crystal, space group, system, theory, remark, result
clean β-Ga₂O₃ (010) surface, -, "ordered monolayer of the alcohol C12H26O (R-OH → RO* + H*, R = dodecyl, H* on a surface anion), surface density 2.91 molecules per nm², 2 in each cell", BEEF-vdW on rev-vdW-DF2 geometries, "not checked against measurements; the uncoated surface has a lower, rebuilt form", energy of reaction per attached molecule starting from the unfunctionalised substrate and the gas (negative if downhill) -2.41 eV
noncentrosymmetric orthorhombic Pca2₁ polymorph of ZrO₂, -, "(101) layer, +2% biaxial strain, lowest polarization-inversion path found with no constraint on the path, 32 formula units", r2SCAN+rVV10, -, cell volume per cation at the saddle point 34.45 Å^3; calculated bandgap (at the transition state) 4.54 eV
reaction Al(C₂H₅)₃Cl* → Al(C₂H₅)₂Cl* + C₂H₅* on Al-terminated D0₂₃-ZrAl₃(110), -, -, harmonic transition-state theory on RPBE//rev-vdW-DF2, -, "lg(k_fwd/s⁻¹) at 200 °C 7.5; lg(k_fwd/s⁻¹) at 300 °C 8.5; lg(k_fwd/s⁻¹) at 400 °C 9.2; log10(k_rev/s⁻¹) at 300 °C, per site at unit coverages 5.2"
the reaction Mo(PF3)2* → Mo(PF3)* + PF3* on Mo/N-terminated β-Mo2N(001), -, -, rev-vdW-DF2, "this method missed its lab check; the barrier may be far too high, as the path may not begin at the reactant's lowest pose; no saddle, as the path falls straight to the products", E_max(proposed path) − E(adsorbed reactant) 0.78 eV
baddeleyite-type hafnium oxide, -, "Hf-site Mn (Mn(Hf)), charge state -2, 5 unpaired electrons, free-carrier scattering neglected, defect concentration 1 × 10²⁰ cm⁻³, directionally averaged", PBEsol (partly with r2SCAN force constants) + T-matrix and Boltzmann transport, the same calculation in r2SCAN missed its lab check on dopants that give free carriers; leaves out scattering by the defect's spin or reorientation; the host's anharmonic force constants fit less well than usual, κ_lat at 300 K with the defects modeled as pure mass disorder 12.4 W/(m·K)
silicon-I, -, "Te-Zn pair (Te(Si)–Zn(Si)), most favourable atomic arrangement for each defect charge", DFT-HSE06, a charge isn't stable at this strain, "change in defect formation energy at -2% biaxial strain in the (001) plane, most favorable orientation, charge state +1, Fermi level at the VBM 236 meV; change in defect formation energy at +2% biaxial strain in the (001) plane, most favorable orientation, charge state +1, Fermi level at the VBM -141 meV; strain-induced shift in formation energy for the lowest-energy defect orientation, uniaxial stress along [110], -1% strain, q = +1, EF = E_VBM 75 meV"
the gas-phase protolysis WH2Cp2 + PH3 → WH(PH2)Cp2 + H2, -, -, r2SCAN-D4//ωB97X-D3(BJ), the same calculation in ωB97M-V missed its lab check on transition metals' reaction enthalpies, reaction enthalpy ΔHr (298 K) -0.6 kJ mol⁻¹
the reaction CHC(O)CHCO* + O* → CC(O)CHCO* + OH* on Rh(100), -, -, r2SCAN+rVV10//rev-vdW-DF2, not checked against measurements, "surface reaction energy ΔE, each adsorbate in its own cell 0.05 eV"
gaseous Mo(CO)5(NMe3), -, name: pentacarbonyl(trimethylamine)molybdenum, ωB97M-V without VV10//ωB97X-D3(BJ), not checked against measurements, static isotropic electronic polarizability α_iso 25.3 Å^3
HZO (HfZrO₄), Pc, "C-Sc pair (C(O)–Sc(Hf)), polar ortho. phase, Hf and Zr (001) planes stacked alternately, O site of coordination number 3, net charge -1, C1 defect symmetry", RPBE at r2SCAN's lattice, -, C-O bond distance at the defect site 1.525 Å
the reaction Ru(dmbd)* → Ru(CH3C(CH)C(CH2)CH3)* + H* on Ru/Si-terminated CsCl-type RuSi(110) precovered with 14.4 Si per nm², -, "0.97 nm² cell, dmbd: 2,3-dimethylbutadiene", RPBE//rev-vdW-DF2, "the barrier may be too high, as the path starts above the reactants' lowest state; the surface itself rearranges; the layer rearranges into a higher form than its reference, and a lower one may exist; the barrier may be too low, as DFT didn't follow the whole path", activation energy from the adsorbed reactant 1.99 eV
dangling orbital on arsenic back-bonded to two Ga atoms close to where Al₂O₃ meets the As-terminated (001) face of GaAs, -, "0.7 Å into the GaAs from interface 1, the upper As-terminated (001) face of GaAs against Al2O3, total charge -1, reaction: As-H + H in a bond of the channel → bare As + H2", DFT-r2SCAN, "one path at one site in one model; the bonds that change differ from those named; the H2 is bound to the site; an end point may not be fully relaxed; more than one step, with one saddle converged; the path dips below its end; not checked against measurements", energy of the transition state relative to the final state 0.46 eV
GaAs (F-43m) at a substitutional Cl doping level of 6.9×10²⁰ cm⁻³ (As-site dopant fraction x = 3.12%), -, "neutral dopant superlattice, r2SCAN cell parameters of the undoped host, mm2 (C2v) symmetry at the dopant, SOC excluded", TASK on r2SCAN geometries, not checked against measurements, "host-core-aligned shift of the valence band maximum (VBM) with doping -0.053 eV; unfolded weight at the valence band edge Ev 88 %; Cl contribution to the valence band maximum 0.9 %; CBM energy of the doped crystal relative to the pristine CBM, after alignment at the host cores 0.036 eV; unfolded weight at the conduction band edge Ec 77 %; chlorine character of the conduction band edge 0.1 %"
reaction SiH3CH3* → CH3* + SiH3* on Si-terminated IrSi(011) (axes b < a < c) precovered with 2.5 CH2CHCH2 per nm², -, cell cross-section 1.57 nm^2, rev-vdW-DF2, "not checked against measurements; the layer rearranges into a higher form than its reference, and a lower one may exist", "surface reaction energy ΔE, each adsorbate in its own cell -1.42 eV"
theta-alumina, C2/m, "N-N pair (N(O)–N(O)), charge +1, spin 1/2, on the O site with 3 Al at a mean 1.79 Å and the O site with 3 Al at a mean 1.79 Å, about C2h symmetry, nucleus: O with 3 Al at 1.75 to 1.89 Å, 2.98 Å from the atom with the most spin, mean of 4 alike", r2SCAN on HSE06 geometries, this charge is never the stable one; in a test radical the isotropic part was over 25% off the all-electron value, Fermi contact hyperfine coupling a_iso of ¹⁷O -4.50 MHz; ¹⁷O dipolar hyperfine coupling T (A∥ = a_iso + 2T) -2.32 MHz
near-interfacial B_i defect in a SiO₂/Si₃N₄ stack, -, "1.1 Å into the amorphous Si3N4 from interface 2, bonded to 1 N + 2 O at charge +3, bonded to 1 N + 1 O + 1 Si at charge -1", TASK, one site in one model; includes a wider rearrangement of the stack; its rebonding leaves an atom further out short of a bond; the defect moves or rebonds away from this site; the same calculation in HSE06 missed its lab check, effective correlation energy U_eff at charge state +2 -1.45 eV; effective correlation energy U_eff at charge state +1 2.55 eV
conversion of surface-bound H₂O to surface-bound OH and one H adatom on Ru(0001) with acac preadsorbed at an areal density of 2.5 nm⁻², -, "1.59 nm² cell, acac: acetylacetonate", harmonic transition-state theory on RPBE//rev-vdW-DF2, any barrier to entering the layer is left out, "log10 of the probability of reaction per impinging gas molecule at 300 °C, provided the layer does not block it -7.9"
cubic boron arsenide, F4̄3m, "As-site H (H(As)), -1 charge state, spin 1/2, H relaxed off-center", r2SCAN + T-matrix, not checked against measurements; leaves out scattering by the defect's spin or reorientation, "lowest resonance frequency in phonon scattering from the phase shifts, including broad resonances 6.9 THz"
a Ga vacancy near the interface of pseudomorphic Al0.5Ga0.5N on GaN(0001), -, "6.0 Å into the Al0.5Ga0.5N from interface 2, the N face, (000-1), of GaN against Al0.5Ga0.5N, at a site bonded to 4 N, Fermi level at the VBM of GaN, against α-Ga", DFT-r2SCAN, one site in one model; the defect moves or rebonds away from this site; not converged with the cell's size; not checked against measurements, E^f (q = +4) 8.93 eV
Cu-site Ni at the symmetric tilt grain boundary with (112) boundary plane and [11̄0] tilt axis in θ-CuAl₂, -, "preferred segregation site, areal solute density 1/0.83 nm⁻²", DFT-r2SCAN, -, r_min(Ni–Al) measured from the solute 2.40 Å; r_min(Ni–Cu) measured from the solute 2.53 Å; Voronoi cell volume of the Ni solute 12.0 Å^3
interstitial H in the near-interface region of the SiO₂/GaN(11̄00) system, -, "4.6 Å from interface 1 in a-SiO₂, bonded to 1 O for q = +1 and to 1 Si for q = -1", TASK, one site in one model; one charge is only metastable; its depth differs with its charge; the same calculation in HSE06 missed its lab check, "E(+1/0) − EV, with EV of GaN 3.64 eV"
short-circuited Mo(110)/Hf₀.₅Zr₀.₅O₂(001)/Mo(110) capacitor with a polar Pca2_1 film, -, "8 cation layers thick, ordered cation sublattice, bcc Mo matched to the film's in-plane cell, single-domain model with abrupt interfaces, polarization taken relative to cubic fluorite, Pt-substituted first electrode plane at the top interface, polarization pointing away from that interface", r2SCAN+rVV10, not checked against measurements; an electrode reconstructed, out-of-plane electric field in the film (negative when opposite to the polarization) -4.1 MV/cm
amorphous 2:3:1 indium-gallium-zinc oxide, -, "Ga atom (bonded to 4 O; 3.41 Å from the defect) at interstitial H (charge -1; as H on metal; nearest metals In at 1.9 Å, In at 1.9 Å, In at 2.8 Å, Ga at 3.0 Å and Ga at 3.1 Å)", LAK on r2SCAN geometries, such values missed their lab check; a learned potential made the glass; usually not the lowest form at this charge; includes a lasting rearrangement of the glass, gallium-71 quadrupolar coupling C_Q -18.2 MHz
zincite (zinc oxide), -, "Ag-Sn pair (Ag(Zn)–Sn(Zn)), charge +2, spin 1/2, about C1 symmetry, nucleus: Ag with 4 O at 2.03 to 2.51 Å, part of the defect and with the most spin", PBEsol on HSE06 geometries, "transition-metal guests' couplings missed their lab check; the orbital term is left out, and may be large", isotropic hyperfine coupling constant of ¹⁰⁷Ag 9.98 MHz; anisotropic ¹⁰⁷Ag hyperfine constant b (A∥ = a + 2b) 19.5 MHz